Simulation summary

- OH-terminated m-HfO₂(1̄11) (terminal OH: 2.3 nm⁻², bridging OH: 2.3 nm⁻²), Cl atom (in Cl2P; bonded to P) of reacted PCl3 (split into Cl2P (on Hf and O) and Cl (on Hf)), adsorption density 0.76 nm⁻²: r2SCAN ΔSCF on r2SCAN+rVV10 geometries (remark: not checked against measurements; other products may be lower) core-level Cl 2p3/2 binding-energy shift (relative to Cl bonded to P in gaseous PCl3) -2.04 eV, initial-state part of the Cl 2p3/2 shift (relative to Cl bonded to P in gaseous PCl3) -0.85 eV, final-state (screening) part of the Cl 2p3/2 shift (relative to Cl bonded to P in gaseous PCl3) -1.19 eV